Calculated properties

r2SCAN meta-GGA gives Pa2BaRb2O7 in I4/mmm a heat of formation of -3.30 eV per atom.
r2SCAN+rVV10 predicts that CeKI4 in C2/m has a heat of formation of -1.62 eV per atom.
r2SCAN meta-GGA gives Al5NiMg in P4/mmm a heat of formation of -0.20 eV per atom.
r2SCAN meta-GGA predicts that Co2ZrHf in Cmcm has a heat of formation of -0.36 eV per atom.
r2SCAN meta-GGA predicts that Nb3Y2Ge4 in P21/c has a heat of formation of -0.81 eV per atom.
r2SCAN meta-GGA predicts that Ba3Pb2(BO3)3Br in C2221 has a heat of formation of -2.57 eV per atom.
r2SCAN meta-GGA gives AlGaZn2Sc4 in R-3m a heat of formation of -0.51 eV per atom.
r2SCAN meta-GGA predicts that RuTaSb in F-43m has a heat of formation of -0.47 eV per atom.